Simulation summary

According to PET-OMat-S (machine-learned potential), BeMn2O3 (Imm2) (on the lattice of BeZn2O3) (remark: without LO-TO splitting) has an ω_max(Γ) of 818 cm-1.
At the GFN1-xTB (tight binding) level, zinc-blende Si0.5Ge0.5 (under 3 GPa) shows a volume of 22 Å³/atom.
According to HSE06, MoZrN (P4/nmm) has a DOS within ~0.2 eV of E_F of 0.312 states/eV per atom, a G_VRH of 155.0 GPa, an E_VRH of 390.1 GPa, a stiffness matrix element C11 of 509.5 GPa, a stiffness matrix element C12 of 145.3 GPa and a stiffness matrix element C13 of 162.3 GPa.
According to r²SCAN, cotunnite-type MgH2 has a G_VRH of 28.55 GPa, an E_VRH of 74.70 GPa, an E − E_rutile of 95.13 meV atom⁻¹, a Hill-averaged Poisson ratio of 0.308 and an isotropic aggregate V_P of 7.551 km s⁻¹.
At the r²SCAN level, SrRu2As2 (I4/mmm) shows a ρ_0λ along c of 23.59 10⁻¹⁶ Ω m².
At the revPBE0 level, Na2La4Ta2S11O (P1) (at 1.5 GPa) shows a calculated minimum direct band gap of 3.135 eV.
According to PBEsol, Ag4Zr2Se3S3 (Cm) has a CBM effective mass of 1.06 m_e.
At the vdW-DF-cx level, ordered Sr0.5Ca0.5Sb2 (P-1) shows a heat of formation of -0.7 eV/atom.
At the HSE03 level, Ni2CuAgO4 (P-6m2) shows a DOS within ~0.2 eV of E_F of 0.305 states/eV per atom, a spin polarization near the Fermi level of 100 % and a largest local spin magnetic moment μ_spin of 1.309 μB.
According to PBEsol, CoCa3C4 (C2/m) has a Debye temperature from elastic constants of 442.4 K.
According to PBEsol, Sn7InNi4 (Amm2) has a heat of formation of -0.2 eV/atom.
According to HSE06+BSE, Rb2KBr3 (P-3m1) has an E_b^exc of the direct-exciton ground state of 0.927 eV, an E_X (lowest bright state) of 4.499 eV and a refractive index at 589 nm including excitonic effects of 1.780.
According to HSE06, Mn (R-3m) ((0001) plane strained biaxially by +2%, remaining dimensions unchanged) has a lowest Γ-point phonon frequency excluding acoustic modes (imaginary reported as negative) of -46.12 cm-1.
According to r2SCAN+SOC, Au2BaP4 (Immm) (keeping the BaNi2P4 lattice) has a DOS within ~0.2 eV of E_F of 0.321 states/eV per atom.
At the MACE-MPA-0 (machine-learned potential) level, AlTlPAs (P3m1) shows a G_VRH of 23.64 GPa, an E_VRH of 62.96 GPa, a stiffness matrix element C11 of 96.81 GPa, a stiffness matrix element C12 of 48.86 GPa, a stiffness matrix element C13 of 39.48 GPa and a stiffness matrix element C33 of 112.7 GPa.
According to HSE06, ZnRh3 (P63/mmc) has a volume of 14 Å³/atom.